formula & system & functional & remark & result \\
\hline
Σ67 (337)[1-10] symmetric tilt grain boundary in fcc Rh & - & r²SCAN & this method missed its lab check; a lower structure may exist & interfacial energy of the grain boundary 1.164 J/m2; V$_{exc}$ per unit area 0.20 Å \\
Σ = 19 (331) symmetrical tilt boundary about the [1$\bar{1}$0] axis in b.c.c. W & - & PBEsol & the same calculation in r2SCAN missed its lab check & specific grain boundary energy 2.680 J/m2 \\
asymmetric grain boundary in MnP-type NiSi with boundary planes (1 0 0) and (0 1 0) and a misorientation angle of 90° & - & PBEsol & not checked against measurements & interfacial energy of the grain boundary 1.05 J/m2 \\
asymmetric 33.6° grain boundary (-2 -13 5)/(-3 -3 2) (Σ33) in fcc Ir & - & RPBE & not checked against measurements & interfacial energy of the grain boundary 1.77 J/m2 \\
the asymmetric 40.5° grain boundary (5 -14 3)/(-5 -13 6) (Σ23) in CsCl-type RuAl & - & r²SCAN & not checked against measurements & interfacial energy of the grain boundary 1.68 J/m2 \\
the (10-15) twin boundary in WC-type WC & - & RPBE & not checked against measurements; a lower structure may exist & specific grain boundary energy 3.094 J/m2 \\
the Σ41 (540)[001] symmetric tilt grain boundary in fcc Ag & - & r²SCAN & this method missed its lab check; a lower structure may exist; may depend on the cell's size & interfacial energy of the grain boundary 0.335 J/m2; V$_{exc}$ per unit area 0.19 Å \\
(302) symmetric tilt boundary about the [010] axis in rutile-phase SnO$_2$ & - & PBEsol & not checked against measurements; a lower structure may exist & specific grain boundary energy 1.656 J/m2 \\
asymmetric 61.9° grain boundary (1 -5 5)/(-7 -1 1) (Σ17) in CsCl-type NiAl & - & PBEsol & not checked against measurements & interfacial energy of the grain boundary 1.12 J/m2 \\
Σ17 (410) boundary between NaCl-type MgO grains tilted symmetrically about [001] & - & r²SCAN & not checked against measurements & specific grain boundary energy 1.730 J/m2; grain boundary expansion (excess volume per unit area) 1.25 Å \\
Σ15 (5-12)[11-2] symmetric tilt grain boundary in CsCl-type IrAl & - & PBEsol & not checked against measurements & specific grain boundary energy 1.533 J/m2 \\
asymmetric 48.9° grain boundary (1 -4 0)/(-10 -2 7) (Σ51) in fluorite CoSi2 & - & RPBE & not checked against measurements & interfacial energy of the grain boundary 1.2 J/m2 \\
β-Ga$_2$O$_3$ (100) twin boundary & - & r²SCAN & not checked against measurements & specific grain boundary energy 0.011 J/m2; grain boundary expansion (excess volume per unit area) -0.02 Å \\
(11$\bar{2}$2) twin boundary in WC-type MoP & - & RPBE & not checked against measurements & specific grain boundary energy 0.953 J/m2 \\
Σ29 (423)[11-2] symmetric tilt grain boundary in diamond-cubic Si & - & PBEsol & not checked against measurements & specific grain boundary energy 0.687 J/m2 \\
[1$\bar{1}$00] symmetric tilt grain boundary with boundary plane (11$\bar{2}$7) in hcp Ru & - & r²SCAN & this method missed its lab check & interfacial energy of the grain boundary 2.16 J/m2; V$_{exc}$ per unit area 0.29 Å \\
Σ5 (210)[001] symmetric tilt grain boundary in θ-CuAl2 & - & PBEsol & not checked against measurements & specific grain boundary energy 0.384 J/m2 \\
(431) twin boundary in C11b MoSi$_2$ & - & r²SCAN & not checked against measurements & interfacial energy of the grain boundary 1.594 J/m2; V$_{exc}$ per unit area 0.20 Å \\
Σ17 (410) boundary between NaCl-type TiN grains tilted symmetrically about [001] & - & RPBE & not checked against measurements & specific grain boundary energy 1.597 J/m2 \\
(313) twin boundary in TiSi$_2$ with the C54 structure & axes ordered a < b < c & RPBE & not checked against measurements & specific grain boundary energy 1.258 J/m2 \\
monoclinic HfO$_2$ with a (201) twin boundary & - & HSE06 & not checked against measurements & specific grain boundary energy 1.546 J/m2 \\
the Σ15 (5-12)[11-2] symmetric tilt grain boundary in fcc Cu & - & r²SCAN & this method missed its lab check & interfacial energy of the grain boundary 0.945 J/m2; V$_{exc}$ per unit area 0.31 Å \\
(411) twin boundary in rutile TiO2 & - & r²SCAN & not checked against measurements; may depend on the cell's size; a lower structure may exist; the boundary is a wide layer & specific grain boundary energy 1.082 J/m2; grain boundary expansion (excess volume per unit area) 0.43 Å \\
Σ3 (11$\bar{1}$)/($\bar{1}$$\bar{1}$5)[1$\bar{1}$0] asymmetric tilt grain boundary in CsCl-type RhAl & - & r²SCAN & not checked against measurements & interfacial energy of the grain boundary 1.061 J/m2; V$_{exc}$ per unit area 0.32 Å \\